{"compound": "tetragonal Zr₄PtAg", "space_group": "P4/mmm, tetragonal", "method": "r2SCAN", "ρ [g/cm3]": 8.931, "average distance from each atom to its closest neighbor [Å]": 2.952, "lattice parameter along the a axis [Å]": 3.332, "lattice parameter c [Å]": 11.18, "average nearest-neighbor distance at the 12-coordinate Pt site [Å]": 3.034}
{"compound": "tetragonal VPO₅", "space_group": "P4/nmm, tetragonal", "method": "HSE06+D3", "remark": "doubtful: two programs disagree under rVV10", "lowest optical phonon frequency at Γ (imaginary shown as negative) [cm⁻¹]": 67.91}